First-principles data

CaAgSb (space group F-43m, no. 216)
functional: PET-OMat-S (machine-learned potential)
remark: without LO-TO splitting
highest-frequency Γ mode without LO–TO splitting: 171 cm⁻¹